We ran HSE06 on a Si dangling bond backed by three C near the nitrided SiO₂/4H-SiC interface on the polar faces (0.7 Å into the 4H-SiC from interface 1, the Si face, (0001), of 4H-SiC against nitrided SiO2, total charge 0, reaction: Si• + HF → Si-F + H) (remark: one path at one site in one model; not checked against measurements) and found that its energy at the top of the minimum-energy path relative to the unreacted neutral dangling bond and isolated HF is 1.20 eV and its asymptotic reaction energy (separated reactants to separated products) is -0.45 eV. When interstitial Na in a-C:H (36 at.% H) (mean over cells' lowest sites) is calculated with r²SCAN+rVV10 on r²SCAN geometries (remark: not checked against measurements; the glass is a bond-switching model; charge or spin leaves the guest in some cells), the (0/+) level relative to the valence band maximum is 1.54 eV. When Ta on Si's site in 3C-SiC (space group F-43m) (charge +1, no free-carrier scattering, 1e20 defects/cm³) is calculated with HSE06 (partly with r²SCAN force constants) + T-matrix and Boltzmann transport (remark: the same calculation in r2SCAN missed its lab check on dopants that give free carriers; from a small supercell, whose images affect the defect strongly), the average phonon-defect scattering rate at 2 THz due to the mass difference only is 3.1 ns⁻¹, the average phonon-defect scattering rate at 3 THz due to the mass difference only is 36 ns⁻¹, the average phonon-defect scattering rate at 4 THz due to the mass difference only is 560 ns⁻¹, the average phonon-defect scattering rate at 6 THz due to the mass difference only is 150 ns⁻¹, the average phonon-defect scattering rate at 8 THz due to the mass difference only is 67 ns⁻¹ and the average phonon-defect scattering rate at 12 THz due to the mass difference only is 63 ns⁻¹. We ran ωB97M-V//ωB97X-D3(BJ) on the gas-phase ion-pair formation e⁻ + BCl3(NMe3) → BCl2(NMe3)⁺ + Cl⁻ + e⁻ (remark: not checked against measurements) and found that its thermochemical onset at 0 K is 6.51 eV.